First-principles data

| crystal | case | method | remark | result |
|---|---|---|---|---|
| amorphous In-Ga-Zn oxide (In:Ga:Zn = 3:1:1) | O atom (neighbours Ga at 1.83 Å (which has 4 O), Zn at 1.96 Å (3 O), In at 2.09 Å (5 O); 2.73 Å from the defect) at interstitial H (charge -1; as H on metal; nearest metals Zn at 1.6 Å, In at 1.9 Å, In at 3.0 Å, In at 3.4 Å and In at 3.5 Å) | r2SCAN ΔSCF | not checked against measurements; a learned potential made the glass; usually not the lowest form at this charge; without the cell's charged background, about 0.2 eV higher per unit of positive charge | O 1s core-level binding energy shift relative to the O average in the defect-free film -0.31 eV |
| Ga-Zn-O in the amorphous phase (Ga:Zn at. ratio 2:1) | O atom (bonded to 2 Ga and 1 Zn; 2.95 Å from the defect) at an O vacancy holding one H (charge -1; as H on metal; the missing O was bonded to 3 Ga; nearest metals Ga at 1.6 Å, Ga at 1.7 Å, Ga at 2.2 Å, Zn at 3.3 Å and Ga at 3.5 Å) | r2SCAN | such values missed their lab check; a learned potential made the glass; metals trap two of the electrons; the sign means little, as η is near 1 | electric quadrupole coupling constant C_Q of the O-17 nucleus 5.60 MHz; quadrupolar asymmetry 0.98 |
| antipolar orthorhombic (Pbca) HfO2 with Er on 6.25% of the cation sites and compensating vacancies on 1.56% of the O sites | clamped to the polar phase's (111) plane at 0% biaxial strain, in its own lowest orientation, one quasi-random Hf30Er2O63 cell | r2SCAN | not checked against measurements; 4f levels left out | calculated band-gap energy (counting any defect levels) 4.5 eV |
| pristine monoclinic ZrO2(-111) slab after adding 10.5 HBr per nm² as adsorbate | reaction HBr(g) → HBr(surface, split or whole), surface area of 1.33 nm² per cell | r2SCAN+rVV10 | not checked against measurements; a rebuilt layer, which a real surface needn't reach | mean energy of reaction for building up this coverage from zero -0.99 eV; mean ΔE_rxn from 6.8 nm⁻² up to this coverage -0.13 eV |
| amorphous mixed oxide of indium, gallium and zinc in the atomic proportions 2:3:1 | O atom (of a hydroxyl; neighbours Zn at 1.97 Å (which has 4 O), In at 2.14 Å (5 O), In at 2.55 Å (6 O); H at 0.974 Å; 0.97 Å from the defect) at interstitial H (charge +1; as a hydroxyl; nearest metals Zn at 2.3 Å, Ga at 2.6 Å, In at 2.6 Å, In at 2.7 Å and Ga at 2.9 Å) | r2SCAN with half a core hole | such values missed their lab check; a learned potential made the glass | O K-edge NEXAFS onset shift referenced to the same atom without the defect 2.40 eV; shift in the center of gravity of the O K-edge absorption relative to the same atom without the defect 1.55 eV |
| gaseous Rh(thd)(CO)2 | name: dicarbonyl(2,2,6,6-tetramethyl-3,5-heptanedionato)rhodium | G0W0@ωB97X-D3(BJ)//ωB97X-D3(BJ) | not checked against measurements | electron binding energy of occupied level 7, numbered downward from the highest with degenerate levels taken together 11.2 eV; electron binding energy of occupied level 8, numbered downward from the highest with degenerate levels taken together 11.9 eV; electron binding energy of occupied level 9, numbered downward from the highest with degenerate levels taken together 12.7 eV; electron binding energy of occupied level 10, numbered downward from the highest with degenerate levels taken together 13.0 eV; electron binding energy of occupied level 11, numbered downward from the highest with degenerate levels taken together 13.0 eV; electron binding energy of occupied level 12, numbered downward from the highest with degenerate levels taken together 13.2 eV |
| bare Cu(111) | intact adsorbed Co2(CO)8, coverage 1.14 per nm² | r2SCAN on r2SCAN+rVV10 geometries | at best metastable, as a reacted form is lower | post-adsorption work function φ 5.22 eV |
| α-quartz SiO2(0001) with 9.7 geminal silanols per nm², after adding 2.8 HF per nm² | one impact of a neutral 50 eV Ar atom, incident along the normal, on a line that passes 1.49 Å from H 2.4 Å above the top and 1.65 Å from O 1.6 Å above the top, slab at 0 K | r2SCAN molecular dynamics | the total energy wasn't well conserved; one trajectory, not a mean | end-of-run kinetic energy of the non-escaping atoms at t = 252 fs 15.95 eV; net potential energy gained by the end of the 252 fs simulation 21.14 eV; energy lost to the surrounding solid (modeled as damping) by the end of the simulation at 252 fs 12.44 eV |